DFT results

Q: What does r²SCAN+rVV10 give for the reaction Se-Se + HF → Se-F + H-Se of one molecule with one Se-Se bond in vitreous As$_2$Se$_3$ (at a representative 2.37 Å bond whose attacked Se binds 1 Se and 1 As and whose leaving Se binds 1 Se and 1 As at 90° to the bond) (remark: not checked against measurements; a learned potential made the glass)?
A: The pre-reaction complex (PRC) formation energy from the free gas molecule and the empty glass host is -0.32 eV.

Q: What does PBE0-D3(BJ) on r²SCAN+rVV10 geometries give for the reaction In-O + NH3 → In-NH2 + H-O of one molecule with one In-O bond in vitreous InGaZnO$_4$ (one In–O bond (2.09 Å, chosen for a low saddle-point energy), In under attack 5-fold coordinated by O, leaving O shared by 1 Zn and 2 In at 93° and 132° to the bond) (remark: not checked against measurements; a learned potential made the glass; other bonds change too; the search is unsure in glasses with a metal; includes a lasting rearrangement of the glass)?
A: The pre-reaction complex (PRC) formation energy from the free gas molecule and the empty glass host is -0.17 eV.